Simulation summary

[r²SCAN shifted to the HSE06 gap] RbTlPbO3 (P21/m): theoretical offset of the absorption onset above the band gap = 0.43 eV, direct absorption edge (α = 10 μm⁻¹) = 3.20 eV, 589 nm absorption coefficient due to k-conserving transitions = 0.00 per μm, limiting efficiency of a 0.5-micrometre-thick solar cell based on the direct absorption spectrum = 9.9 %
[r²SCAN+rVV10 shifted to the HSE06 gap] La5As4N (I4): theoretical offset of the absorption onset above the band gap = 0.32 eV, direct absorption edge (α = 10 μm⁻¹) = 1.10 eV, 589 nm absorption coefficient due to k-conserving transitions = 32 per μm, limiting efficiency of a 0.5-micrometre-thick solar cell based on the direct absorption spectrum = 2.3 %